Computed values

| formula | space group | method | mean distance from the Cd site to its 3 nearest neighbours [Å] |
|---|---|---|---|
| Sr3Cd4Si2 | No. 12 | r2SCAN | 2.754 |
| SnCdSeTe | No. 11 | rev-vdW-DF2 | 2.750 |